Calculated properties

formula, functional, remark, common logarithm of the desorption rate coefficient k_des in s⁻¹ at 200 °C, common logarithm of the desorption rate coefficient k_des in s⁻¹ at 300 °C, common logarithm of the desorption rate coefficient k_des in s⁻¹ at 400 °C
AlH3 adsorbed on Mo(110), detailed balance with unit sticking on rev-vdW-DF2, "this method missed its lab check on binding energies; some starts fell apart, so it may be short-lived", -17.1, -11.3, -7.3
CH3C(O)NCH2* on Ru(10-15), detailed balance with unit sticking on optB88-vdW//rev-vdW-DF2, the same calculation in rev-vdW-DF2 missed its lab check on binding energies, -15.1, -9.3, -5.2